Calculated properties

Q: What does DFT-PBEsol give for SnCuPdHf in F4̄3m, no. 216?
A: The heat of formation is -0.46 eV atom⁻¹.

Task: estimate the BLYP result for ilmenite-type CuVO3 in R-3.
Answer: heat of formation -1.91 eV atom⁻¹

Task: estimate the RPA@r2SCAN result for V₃NbCo₄ in I4/mmm, no. 139.
Answer: heat of formation -0.03 eV atom⁻¹

Q: What does DFT-PBEsol give for ScY₃C₂Te₂ in P3m1, no. 156?
A: The heat of formation is -0.92 eV atom⁻¹.